First-principles data

We ran DFT-r2SCAN on MnRh$_{3}$Zn$_{4}$ (P4/mmm, No. 123) and found that its PDOS(E$_{F}$) of manganese 3d orbitals per eV per atom of Mn is 0.32, its PDOS(E$_{F}$) of rhodium 4d orbitals per eV per atom of Rh is 0.56 and its PDOS(E$_{F}$) of zinc 3d orbitals per eV per atom of Zn is 0.014.
We ran DFT-HSE06 on NdMoO4Cl (Pbam) (remark: 4f levels left out) and found that its computed E$_{gap}$ is 3.80 eV.